Simulation summary

2H-WSe₂ (#194), Mo incorporated on the W sublattice, 2H polytype, at the measured lattice, charge 0, atom: Se with 1 Mo at 2.52 Å and 2 W at 2.52 Å, 2.5 Å from the defect; r²SCAN; ground-state Bader charge of Se -0.53 e; change in Se Bader charge relative to the perfect crystal 0.01 e
GaN (P63mc), Se on N's site at the I1 stacking fault on (0001), charge +1; r²SCAN; Bader charge on Se at the site closest to the fault plane -0.92 e; distance between selenium and its closest atom, for Se on the site nearest the fault plane 2.316 Å; Q_Bader(Se), far from the fault -0.93 e; Se nearest-neighbour distance far from the fault plane 2.317 Å
GaSb (#216), selenium on an antimony site at a coherent twin boundary (CTB) on (111), a rotation twin, charge +1; r²SCAN; Bader charge on Se at the site closest to the fault plane -0.80 e; distance between selenium and its closest atom, for Se on the site nearest the fault plane 2.634 Å; Q_Bader(Se), far from the fault -0.79 e; Se nearest-neighbour distance far from the fault plane 2.635 Å
Ru(0001) with a quarter monolayer of atomic oxygen adsorbed at hcp hollows in a (2×2) arrangement, Se atom (bonded to 2 H, and to Ru of the surface) of intact adsorbed H2Se, coverage 0.99 per nm²; r2SCAN on r2SCAN+rVV10 geometries (remark: at best metastable, as a reacted form is lower); ground-state Bader charge of Se 0.25 e; Bader charge of Se with the core hole (hole charge included) 0.16 e; increase in the adsorbate's Bader electron population with the core hole (an overestimate of the charge transfer) 0.66
InGaZnO4 (P2/m), Se on O's site, Ga and Zn ordered in rows, charge +4, on the O site with 1 Ga at 1.94 Å and 3 In at 2.21 to 2.23 Å, atom: Se with 2 O at 1.78 to 1.85 Å, 3 In at 2.52 to 3.09 Å, 1 Ga at 2.77 Å and 1 Zn at 2.83 Å, part of the defect; r²SCAN; ground-state Bader charge of Se 0.89 e
W (#229), Se replacing W at the peak of the γ-surface path for a 1/2[111̄] displacement on (112); r²SCAN; Bader charge on Se at the site closest to the fault plane -0.85 e; distance between selenium and its closest atom, for Se on the site nearest the fault plane 2.652 Å; Q_Bader(Se), far from the fault -0.74 e; Se nearest-neighbour distance far from the fault plane 2.76 Å; relaxation volume at a bulk-like site far from the fault plane -0.2 Å³